Simulation summary

isolated neutral Pd–Ta diatomic system, putative electronic ground state | scalar-relativistic r²SCAN | HOMO energy at 0.9 Å -4.18 eV | HOMO energy at 1 Å -4.44 eV | HOMO energy at 1.1 Å -4.31 eV | HOMO energy at 1.2 Å -4.01 eV | HOMO energy at 1.3 Å -3.65 eV | HOMO energy at 1.4 Å -3.69 eV
isolated neutral La–Tl diatomic system, putative electronic ground state | scalar-relativistic r²SCAN | HOMO energy at 0.9 Å -2.97 eV | HOMO energy at 1 Å -3.16 eV | HOMO energy at 1.1 Å -3.29 eV | HOMO energy at 1.2 Å -3.49 eV | HOMO energy at 1.3 Å -3.56 eV | HOMO energy at 1.4 Å -3.54 eV
isolated neutral Al–Y diatomic system, putative electronic ground state | scalar-relativistic r²SCAN | HOMO energy at 0.5 Å -2.82 eV | HOMO energy at 0.6 Å -4.55 eV | HOMO energy at 0.7 Å -4.13 eV | HOMO energy at 0.8 Å -3.49 eV | HOMO energy at 0.9 Å -4.04 eV | HOMO energy at 1 Å -3.95 eV
an isolated pair of neutral Rh and Re atoms, lowest electronic state found | scalar-relativistic r²SCAN | HOMO energy at 1.5 Å -3.98 eV | HOMO energy at 1.6 Å -4.02 eV | HOMO energy at 1.8 Å -4.11 eV | HOMO energy at 2 Å -3.87 eV | HOMO energy at 2.2 Å -4.28 eV
isolated neutral Ne–Y diatomic system, putative electronic ground state | scalar-relativistic r²SCAN | HOMO energy at 1.1 Å -3.54 eV | HOMO energy at 1.2 Å -3.16 eV | HOMO energy at 1.3 Å -2.96 eV | HOMO energy at 1.4 Å -2.88 eV | HOMO energy at 1.5 Å -2.87 eV | HOMO energy at 1.6 Å -2.90 eV
isolated neutral Cl–Co diatomic system, putative electronic ground state | scalar-relativistic r²SCAN | HOMO energy at 0.2 Å -3.70 eV | HOMO energy at 0.25 Å -5.45 eV | HOMO energy at 0.3 Å -3.44 eV | HOMO energy at 0.35 Å -4.21 eV | HOMO energy at 0.4 Å -4.99 eV | HOMO energy at 0.45 Å -5.12 eV
isolated neutral Rh–Cd diatomic system, putative electronic ground state | scalar-relativistic r²SCAN | HOMO energy at 0.8 Å -5.83 eV | HOMO energy at 0.9 Å -5.94 eV | HOMO energy at 1 Å -5.60 eV | HOMO energy at 1.1 Å -5.30 eV | HOMO energy at 1.2 Å -4.68 eV | HOMO energy at 1.3 Å -4.32 eV
an isolated pair of neutral Cr atoms, lowest electronic state found | scalar-relativistic r²SCAN | HOMO energy at 0.5 Å -3.87 eV | HOMO energy at 0.6 Å -4.47 eV | HOMO energy at 0.7 Å -4.31 eV | HOMO energy at 0.8 Å -4.12 eV | HOMO energy at 0.9 Å -4.03 eV | HOMO energy at 1 Å -3.97 eV
an isolated pair of neutral Ga and Hf atoms, lowest electronic state found | scalar-relativistic r²SCAN | HOMO energy at 0.35 Å -5.99 eV | HOMO energy at 0.4 Å -6.06 eV | HOMO energy at 0.45 Å -5.62 eV | HOMO energy at 0.5 Å -4.92 eV | HOMO energy at 0.6 Å -4.18 eV | HOMO energy at 0.7 Å -4.10 eV
isolated neutral C–Cu diatomic system, putative electronic ground state | scalar-relativistic r²SCAN | HOMO energy at 0.125 Å -6.65 eV | HOMO energy at 0.15 Å -6.33 eV | HOMO energy at 0.2 Å -5.86 eV | HOMO energy at 0.25 Å -5.80 eV | HOMO energy at 0.3 Å -5.89 eV | HOMO energy at 0.35 Å -5.96 eV
isolated neutral Nb–Pt diatomic system, putative electronic ground state | scalar-relativistic r²SCAN | HOMO energy at 0.8 Å -4.16 eV | HOMO energy at 0.9 Å -4.16 eV | HOMO energy at 1 Å -3.33 eV | HOMO energy at 1.1 Å -3.88 eV | HOMO energy at 1.2 Å -3.87 eV | HOMO energy at 1.3 Å -3.34 eV
isolated neutral Y–Nb diatomic system, putative electronic ground state | scalar-relativistic r²SCAN | HOMO energy at 1.4 Å -3.86 eV | HOMO energy at 1.5 Å -3.64 eV | HOMO energy at 1.6 Å -3.26 eV | HOMO energy at 1.8 Å -2.84 eV | HOMO energy at 2 Å -3.44 eV | HOMO energy at 2.2 Å -3.71 eV
isolated neutral Ca–Ni diatomic system, putative electronic ground state | scalar-relativistic r²SCAN | HOMO energy at 1.8 Å -3.82 eV | HOMO energy at 2 Å -3.21 eV
an isolated pair of neutral Sc and Fe atoms, lowest electronic state found | scalar-relativistic r²SCAN | HOMO energy at 1.1 Å -3.04 eV | HOMO energy at 1.2 Å -3.04 eV | HOMO energy at 1.3 Å -3.12 eV | HOMO energy at 1.4 Å -3.26 eV | HOMO energy at 1.5 Å -3.17 eV | HOMO energy at 1.6 Å -3.71 eV
isolated neutral Si–La diatomic system, putative electronic ground state | scalar-relativistic r²SCAN | HOMO energy at 0.25 Å -3.51 eV | HOMO energy at 0.3 Å -3.22 eV | HOMO energy at 0.35 Å -2.62 eV | HOMO energy at 0.4 Å -2.69 eV | HOMO energy at 0.45 Å -3.09 eV | HOMO energy at 0.5 Å -4.08 eV
isolated neutral Zr–Bi diatomic system, putative electronic ground state | scalar-relativistic r²SCAN | HOMO energy at 0.35 Å -3.26 eV | HOMO energy at 0.4 Å -3.16 eV | HOMO energy at 0.45 Å -3.34 eV | HOMO energy at 0.5 Å -3.60 eV | HOMO energy at 0.6 Å -4.09 eV | HOMO energy at 0.7 Å -4.20 eV
isolated neutral Se–Sb diatomic system, putative electronic ground state | scalar-relativistic r²SCAN | HOMO energy at 0.3 Å -3.18 eV | HOMO energy at 0.35 Å -2.09 eV | HOMO energy at 0.4 Å -1.44 eV | HOMO energy at 0.45 Å -3.12 eV | HOMO energy at 0.5 Å -3.13 eV | HOMO energy at 0.6 Å -2.83 eV
an isolated pair of neutral Si and Ar atoms, lowest electronic state found | scalar-relativistic r²SCAN | HOMO energy at 2.8 Å -4.67 eV
isolated neutral Xe–Tl diatomic system, putative electronic ground state | scalar-relativistic r²SCAN | HOMO energy at 2.6 Å -2.63 eV | HOMO energy at 2.8 Å -2.67 eV | HOMO energy at 3 Å -2.72 eV | HOMO energy at 3.25 Å -2.77 eV | HOMO energy at 3.5 Å -2.81 eV
isolated neutral Si–Ru diatomic system, putative electronic ground state | scalar-relativistic r²SCAN | HOMO energy at 0.5 Å -4.16 eV | HOMO energy at 0.6 Å -4.80 eV | HOMO energy at 0.7 Å -4.98 eV | HOMO energy at 0.8 Å -4.53 eV | HOMO energy at 0.9 Å -4.06 eV | HOMO energy at 1 Å -3.72 eV
an isolated pair of neutral Sn and Xe atoms, lowest electronic state found | scalar-relativistic r²SCAN | HOMO energy at 2.4 Å -3.86 eV | HOMO energy at 2.6 Å -3.93 eV | HOMO energy at 2.8 Å -4.01 eV | HOMO energy at 3 Å -4.08 eV | HOMO energy at 3.25 Å -4.16 eV
an isolated pair of neutral N and Ne atoms, lowest electronic state found | scalar-relativistic r²SCAN | HOMO energy at 0.3 Å -5.30 eV | HOMO energy at 0.35 Å -5.00 eV | HOMO energy at 0.4 Å -4.78 eV | HOMO energy at 0.45 Å -4.52 eV | HOMO energy at 0.5 Å -4.17 eV | HOMO energy at 0.6 Å -3.24 eV
isolated neutral Ga–Ge diatomic system, putative electronic ground state | scalar-relativistic r²SCAN | HOMO energy at 0.6 Å -2.05 eV | HOMO energy at 0.7 Å -2.05 eV | HOMO energy at 0.8 Å -7.07 eV | HOMO energy at 0.9 Å -6.88 eV | HOMO energy at 1 Å -6.48 eV | HOMO energy at 1.1 Å -6.41 eV
an isolated pair of neutral Rb and Ta atoms, lowest electronic state found | scalar-relativistic r²SCAN | HOMO energy at 1.4 Å -3.86 eV | HOMO energy at 1.5 Å -3.79 eV | HOMO energy at 1.6 Å -3.49 eV | HOMO energy at 1.8 Å -3.07 eV | HOMO energy at 2 Å -2.93 eV | HOMO energy at 2.2 Å -2.94 eV
an isolated pair of neutral Br and La atoms, lowest electronic state found | scalar-relativistic r²SCAN | HOMO energy at 0.3 Å -3.88 eV | HOMO energy at 0.35 Å -3.26 eV | HOMO energy at 0.4 Å -3.00 eV | HOMO energy at 0.45 Å -3.15 eV | HOMO energy at 0.5 Å -4.25 eV | HOMO energy at 0.6 Å -3.10 eV
isolated neutral Kr–Sr diatomic system, putative electronic ground state | scalar-relativistic r²SCAN | HOMO energy at 1.3 Å -2.61 eV | HOMO energy at 1.4 Å -3.59 eV | HOMO energy at 1.5 Å -3.35 eV | HOMO energy at 1.6 Å -3.19 eV | HOMO energy at 1.8 Å -3.06 eV | HOMO energy at 2 Å -3.05 eV
isolated neutral H–Rb diatomic system, putative electronic ground state | scalar-relativistic r²SCAN | HOMO energy at 0.05 Å -3.55 eV | HOMO energy at 0.07 Å -3.55 eV | HOMO energy at 0.1 Å -3.54 eV | HOMO energy at 0.125 Å -3.53 eV | HOMO energy at 0.15 Å -3.51 eV | HOMO energy at 0.2 Å -3.51 eV
isolated neutral Zn–Y diatomic system, putative electronic ground state | scalar-relativistic r²SCAN | HOMO energy at 0.25 Å -4.12 eV | HOMO energy at 0.3 Å -4.36 eV | HOMO energy at 0.35 Å -4.29 eV | HOMO energy at 0.4 Å -3.16 eV | HOMO energy at 0.45 Å -2.52 eV | HOMO energy at 0.5 Å -3.39 eV
isolated neutral Pd–Ir diatomic system, putative electronic ground state | scalar-relativistic r²SCAN | HOMO energy at 0.4 Å -4.68 eV | HOMO energy at 0.45 Å -3.93 eV | HOMO energy at 0.5 Å -4.80 eV | HOMO energy at 0.6 Å -4.94 eV | HOMO energy at 0.7 Å -5.03 eV | HOMO energy at 0.8 Å -4.99 eV
isolated neutral O–Ba diatomic system, putative electronic ground state | scalar-relativistic r²SCAN | HOMO energy at 0.5 Å -3.00 eV | HOMO energy at 0.6 Å -3.56 eV | HOMO energy at 0.7 Å -3.43 eV | HOMO energy at 0.8 Å -3.16 eV | HOMO energy at 0.9 Å -2.83 eV | HOMO energy at 1 Å -2.84 eV
isolated neutral Zn–Tc diatomic system, putative electronic ground state | scalar-relativistic r²SCAN | HOMO energy at 2.2 Å -4.17 eV | HOMO energy at 2.4 Å -3.89 eV
isolated neutral B–Bi diatomic system, putative electronic ground state | scalar-relativistic r²SCAN | HOMO energy at 0.5 Å -6.31 eV | HOMO energy at 0.6 Å -6.95 eV | HOMO energy at 0.7 Å -6.98 eV | HOMO energy at 0.8 Å -7.11 eV | HOMO energy at 0.9 Å -7.24 eV | HOMO energy at 1 Å -7.30 eV